We ran r2SCAN on r2SCAN+rVV10 geometries on the reaction Si-O + H2S → Si-SH + H-O of one molecule with one Si-O bond in Si32P4O74 supercell representing PSG with Si/P = 8 (minimum over the sampled bonds of this type) (remark: barely checked against measurements; the glass is a bond-switching model; probably about 0.2 eV too low, to judge by coupled cluster on molecules) and found that its saddle-point energy (isolated molecule + pristine glass taken as zero) is 1.34 eV.

We ran r2SCAN+rVV10 on the reaction Mg-O + NH3 → Mg-NH2 + H-O of one molecule with one Mg-O bond in CaMgSi2O6 with an amorphous structure (at one 2.19 Å bond picked as typical, with the attacked Mg bonded to 6 O, and the leaving O to 1 Si, 2 Mg and 1 Ca at angles of 93°, 113° and 138° to the bond) (remark: barely checked against measurements; a learned potential made the glass; other bonds change too; probably about 0.2 eV too low, to judge by coupled cluster on molecules; the search is unsure in glasses with a metal) and found that its saddle-point energy (isolated molecule + pristine glass taken as zero) is 1.58 eV.

When the reaction Ge-Se + NH3 → Ge-NH2 + H-Se of one molecule with one Ge-Se bond in amorphous GeSe (at one 2.51 Å bond picked for a low product, with the attacked Ge bonded to 3 Se, and the leaving Se to 2 Ge at an angle of 101° to the bond) is calculated with r2SCAN+rVV10 (remark: barely checked against measurements; a learned potential made the glass; probably about 0.2 eV too low, to judge by coupled cluster on molecules; the attacked bond doesn't fully break), the saddle-point energy (isolated molecule + pristine glass taken as zero) is 1.41 eV and the E_act with respect to the molecule's most favorable state next to the bond is 1.26 eV.